Cu in Fm-3m, O-S pair (interstitial O and S on Cu's site), 108-site supercell, 3.19 Å apart, sharing no host neighbours, O beside 6 Cu; PBEsol on rescaled r2SCAN geometries (remark: not checked against measurements); binding energy (positive if they attract) 0.192 eV
splitting of SiFN(CH3)2* into N(CH3)2* and SiF* on the Mo3Si(110) surface with silicon as the outermost layer; rev-vdW-DF2 (remark: not checked against measurements); reaction energy (each species adsorbed separately) 0.38 eV
Ru in P6_3/mmc, interstitial fluorine atom at an I₂-type stacking fault on (0001); r²SCAN (remark: not checked against measurements); segregation energy (on the lowest site in the fault, negative if bound) -1.762 eV
wz-Ga0.75Sc0.25N with a cation-site B concentration of 2.08%, fully relaxed Ga35Sc12BN48 supercell, one special quasi-random structure; HSE (remark: not checked against measurements); longitudinal sound speed along c at open circuit 7.41 km/s
a-InGaZnO (In:Ga:Zn = 5:1:3), In atom (neighbours O at 2.05, 2.11, 2.13, 2.14 and 2.28 Å; nearest metal Zn at 3.13 Å), quenched structure 3, no defects; r²SCAN (remark: not checked against measurements; a learned potential made the glass); initial-state In 1s binding-energy shift (relative to its element's mean in the defect-free film) -0.13 eV
Sigma-3 (11-1)/(-1-15)[1-10] asymmetric tilt grain boundary in face-centered cubic Au; r²SCAN (remark: a lower structure may exist); radius of the largest interstitial hole, to the nearest nucleus 2.21 Å
Si(SiH3)2(OH)-SiH3 + OH⁻ + N(CH3)4⁺ (aqueous Si–Si cleavage, Si cluster model), 3 more waters included explicitly, 1 mol dm⁻³ etchant with its components already associated, proceeds associatively; LC-ωPBE-D3(BJ)/SMD//B3LYP-D4 (remark: this method missed its lab check); Gibbs energy of the reactant complex relative to the separated reactants (25 °C) -17.1 kJ/mol; Gibbs energy of the first transition state relative to the separated reactants (Si-O forms, 25 °C) 36.2 kJ/mol; Gibbs energy of the first intermediate relative to the separated reactants (adduct, 25 °C) 15.1 kJ/mol; Gibbs energy of the second transition state relative to the separated reactants (Si-Si breaks, 25 °C) 31.5 kJ/mol; Gibbs energy of the second intermediate relative to the separated reactants (with the bond broken and a new group on the center, 25 °C) 10.4 kJ/mol; Gibbs energy of the third transition state relative to the separated reactants (H transfer, 25 °C) 9.8 kJ/mol
[MoO3(C3H2O4)(H2O)]2− in water, distorted octahedral, singlet, ligand bound by 2 carboxyl O; ligand, in any protonation state: malonate; ωB97M-V/SMD//B3LYP-D4 with no outer waters; intrinsic atomic orbital charge on Mo 1.79 e; intrinsic atomic orbital charge on the malonate ligand -1.54 e; mean intrinsic atomic orbital charge per oxo ligand -0.78 e; intrinsic atomic orbital charge on the water ligand 0.10 e; intrinsic atomic orbital charge on the most positive H 0.423 e
α-PbO2-type TiO2 with 2 Nd for Ti and 1 O vacancy in 8 formula units, lowest arrangement found, stress-free; LDA (remark: the same calculation in r2SCAN+rVV10 missed its lab check; the rutile cell is partly reconstructed; the α-PbO2-type cell is probably only metastable; the α-PbO2-type cell is partly reconstructed; these methods wrongly put other TiO2 phases below rutile; the α-PbO2-type cell's phonons weren't tested); energy relative to the rutile phase -192.4 meV per formula unit
Rh(cyclo[CCHCHCHCH])(CO)2 adsorbed on Si-terminated MnP-type RhSi(011) (axes b < a < c); RPBE//rev-vdW-DF2 (remark: the same calculation in rev-vdW-DF2 missed its lab check); formation energy (against Rh(s), CH4(g), H2O(g) and H2(g)) 10.21 eV
MgO in Fm-3m, brittle cleavage parallel to the (311) crystallographic plane, cleavage between adjacent O and Mg planes spaced 0.63 Å apart; r²SCAN; traction (at a rigid opening of 1.4 Å) 35.6 GPa; traction (at a rigid opening of 1.9 Å) 22.5 GPa; traction (at a rigid opening of 2.6 Å) 7.39 GPa; traction (at a rigid opening of 3.6 Å) 2.38 GPa
bare TiN(100) vs. a-SiO2, σ(OH) = 4.1 nm⁻², initial uptake of bis(cyclopentadienyl)ruthenium after the inhibitor acetylacetone (enol) (100 Pa; a full layer wherever it stays), precursor supplied at 10 Pa; transition-state theory on rev-vdW-DF2//r2SCAN+rVV10 (no better than guessing on published processes) (remark: this method missed its lab check on sticking probabilities; first steps on ideal surfaces, not a film's selectivity; one patch of a glass that a learned potential made; the slab has a lower form; this approach missed its lab check on selectivity; uptake on TiN(100) may be too low); log10 of the uptake rate on TiN(100) over that on SiO2 (150 °C) -46.8; log10 of the uptake rate on TiN(100) over that on SiO2 (250 °C) -38.7; log10 of the uptake rate on TiN(100) over that on SiO2 (350 °C) -33.1
the aqueous cleavage of the Si-O bond of SiF3-OPO(OH)2 (a cluster model of phosphosilicate glass) by HF, 3 further explicit waters, etchant at 1 mol/L, associative path; ωB97M-V/C-PCM//B3LYP-D4 (remark: this method missed its lab check; the change with temperature is unreliable); log10 of the Eyring rate per bond in s⁻¹ (80 °C, 1 mol/L of etchant) 5.6
bare monoclinic ZrO2(-111), ordered monolayer of the thiol C11H24S (R-SH → RS* + H*, R = undecyl, H* on a surface anion), 4.51 molecules per nm², 2 per cell; BEEF-vdW on rev-vdW-DF2 geometries (remark: not checked against measurements; protons moved, so the layer isn't quite the equation's product); reaction energy per molecule (from the uncoated surface and the gas, negative if favourable) -1.23 eV
adsorbed CHCHO on Ir(211); rev-vdW-DF2 (remark: this method missed its lab check); formation energy (against CH4(g), H2O(g) and H2(g)) 1.54 eV
bare (110)-oriented surface of rutile-structured TiO2, C atom (in C2H6N; bonded to 3 H and N; one of 2 alike) of the adsorbed product of the step SiMe3(NMe2) → SiMe3* + NMe2*, surface coverage 0.87 nm⁻²; PBEsol ΔSCF on r2SCAN+rVV10 geometries (remark: its lab check passed, but had no case like this; the product may have lower forms); core-level C 1s binding energy (from the vacuum level of the adsorbate-free surface, calibrated to one measured line) 291.01 eV
silicon at the symmetric [1-10] tilt boundary Σ3 (112) of fcc rhodium, substitutional at Rh site, 5.65 solute atoms/nm²; r²SCAN (remark: the solute changed the boundary's structure); shortest Si-Rh distance 2.41 Å; shortest Si-Si distance 2.69 Å; Bader charge of the Si solute 1.01 e; expansion normal to the boundary, relative to the clean one -0.17 Å
α-cristobalite SiO2(101) with single silanols (one OH per surface Si) at 4.9 per nm², reaction O-Hf(C5H5)(NMe2)2* → O-HfH(C5H5)(NMe2)* + MeN=CH2 (β-hydride elimination; following O-H* + HfCp(NMe2)3 → O-Hf(C5H5)(NMe2)2* + HNMe2; the grafted Hf is bonded to one O of the surface), 1.63 nm² supercell; HSE06-D3(BJ)//r2SCAN+rVV10 (remark: not checked against measurements); reaction energy (to the separated products) 2.37 eV; reaction energy (to the separated products, at the best site found) 2.33 eV; reaction energy (to the adsorbed products, before desorption) 1.65 eV; desorption energy of the gaseous product 0.73 eV
gaseous InFBr2, name: dibromofluoroindium; ωB97X-D3(BJ); zero-point energy 0.091 eV
NH3 adsorbed on the Mo(110) surface precovered with 7.1 × 10^14 CO/cm², supercell area of 1.12 nm²; RPBE//rev-vdW-DF2 (remark: the same calculation in rev-vdW-DF2 missed its lab check on clean surfaces); adsorption energy (negative if bound) -0.78 eV; change in adsorption energy from the clean surface (positive if weaker) -0.12 eV
an isolated pair of neutral Co and Cd atoms, lowest electronic state found, relative to the separate atoms; scalar-relativistic LDA (remark: not checked against measurements); interaction energy (1.3 Å apart) 36.82 eV; interaction energy (1.4 Å apart) 23.35 eV; interaction energy (1.5 Å apart) 14.73 eV; interaction energy (1.6 Å apart) 9.069 eV; interaction energy (1.8 Å apart) 3.105 eV; interaction energy (2 Å apart) 0.387 eV
transition state of the gas-phase ligand exchange MoH2Cp2 + AlH3 → MoH3Cp + AlH2Cp, reaction step 1 of 2 on the singlet potential energy surface; ωB97X-D3(BJ); magnitude of the imaginary frequency 441 cm-1; Mo-Al distance (additional bond between the two reactants) 3.14 Å; Mo-Al Mayer bond order (additional bond between the two reactants) 0.19; total Hirshfeld charge on the first reactant's atoms 0.27 e
W in Im-3m, isolated 0.46 nm thick (111) slab, 5-atomic-layer-thick film; r²SCAN (remark: not checked against measurements); excess energy over the bulk crystal (0 K) 1.631 eV/atom; excess energy per nominal surface area (0 K) 3.75 J/m²
reaction 3/4 TiSi2(s) + SiHCl3(g) → 5/2 Si(s) + 3/4 TiCl4(g) + 1/2 H2(g); r2SCAN+rVV10//rev-vdW-DF2 (remark: this method missed its lab check, putting depositions too far uphill); electronic reaction energy -0.17 eV; reaction free energy with each gas at 1 bar (200 °C) -0.30 eV; reaction free energy with each gas at 1 bar (300 °C) -0.32 eV; reaction free energy with each gas at 1 bar (400 °C) -0.34 eV
amorphous Al2O3 with 7.2 OH per nm², C atom (bonded to H and 2 C; one of 3 alike) of intact adsorbed pyridine, coverage 0.90 per nm²; HSE06 ΔSCF on r2SCAN+rVV10 geometries (remark: not checked against measurements; one small patch, and a learned potential made the glass; the surface is metastable, as it has a lower form); core-level C 1s binding-energy shift (relative to C bonded to H and 2 C in gaseous pyridine, 1.39 and 1.39 Å from its heavy neighbours) 0.35 eV
monoclinic HfO2 in P2_1/c, defect pair of a Mg substitutional on Hf and an O-site vacancy, charge +1, spin 1/2, on the O site with 3 Hf at a mean 2.08 Å, about C1 symmetry, nucleus: Hf with 7 O at 2.04 to 2.28 Å, 2.28 Å from the atom with the most spin; HSE (remark: this charge is never the stable one); net spin on the atom (in its Voronoi cell) -0.010 electrons; net d spin on the atom (in its PAW sphere) -0.010 electrons
gas-phase reaction ZnMe(StBu) → ZnMe(SH) + Me2C=CH2; r2SCAN-D4//PBE0-D3(BJ) (remark: not checked against measurements); reaction enthalpy at 298 K 64.3 kJ/mol
reaction Ti(CH3CH(CH3)O)3(NH3)* → Ti(CH3CH(CH3)O)3* + NH3* on N/Ti-terminated TiN(100); harmonic transition-state theory on optB88-vdW//rev-vdW-DF2 (remark: the same calculation in rev-vdW-DF2 missed its lab check on barriers; the saddle is mainly another motion than the bond's breaking); log10 of the forward rate constant in s⁻¹ (200 °C) 10.1; log10 of the forward rate constant in s⁻¹ (300 °C) 10.6; log10 of the forward rate constant in s⁻¹ (400 °C) 11.0; log10 of the backward rate constant in s⁻¹ (300 °C, per site at unit coverages) 10.0
Sb4 cluster on H-terminated Si(111) (one H per top Si atom), most stable cluster geometry obtained, surface reaction not included; r2SCAN+rVV10 (remark: this method missed its lab check); binding energy per atom against free atoms (positive if bound) 2.36 eV
aqueous reaction SiF3-NHSiH3 + HF + H3O⁺ (Si–N cleavage, silicon nitride cluster model), 3 more waters included explicitly, 1 mol dm⁻³ etchant with its components already associated, proceeds associatively; LC-ωPBE-D3(BJ)/SMD//B3LYP-D4 (remark: this method missed its lab check; the change with temperature is unreliable; rough, as its top isn't a saddle; ωB97M-V's Si-N barriers are far below those from measured etch rates); log10 of the Eyring rate per bond in s⁻¹ (80 °C, 1 mol/L of preassociated etchant) 3.7
Al in Fm-3m, isolated 0.69 nm thick (111) slab, 3 layers of atoms, upper face decorated with ordered chlorine adatoms (7.3 nm⁻²), J ∥ [1-21], T = 300 K; PBEsol on rescaled r2SCAN geometries (remark: not checked against measurements; partly reconstructed from the ideal cut; the adsorbed atoms are so close that they probably repel and overlap); ballistic conductance per width (Fermi level shifted by -0.2 eV) 12.2 G₀/nm; ballistic conductance per width (Fermi level shifted by -0.1 eV) 12.6 G₀/nm; ballistic conductance per width (Fermi level shifted by +0.1 eV) 13.8 G₀/nm; ballistic conductance per width (Fermi level shifted by +0.2 eV) 13.9 G₀/nm
amorphous InGaZnO4 (a-InGaZnO4), In atom (bonded to 4 O and 1 H; to 5 O without the defect; 1.82 Å from the defect) at an O vacancy holding two H (charge 0; as two H on metals; the missing O was bonded to 2 In, 1 Ga and 1 Zn; nearest metals In at 2.1 Å, Zn at 2.2 Å, Ga at 2.3 Å, In at 2.6 Å and Zn at 3.0 Å); r²SCAN (remark: not checked against measurements; a learned potential made the glass; with the core hole its sign may differ); initial-state In 1s binding-energy shift (relative to its element's mean in the defect-free film) -0.05 eV; initial-state In 1s binding-energy shift (relative to the same atom without the defect) 0.35 eV